Crystal; Case; Method; Remark; Energy change on moving the solute from a substitutional site in bulk CoSi₂ to the segregation site [eV]
chlorine substituting for silicon at the Σ3 (112)[1-10] symmetric tilt grain boundary in fluorite CoSi₂; one Si atom replaced by solute per 1.04 nm² of GB, 3.2 Å from the boundary plane; DFT (r2SCAN); not checked against measurements; -0.29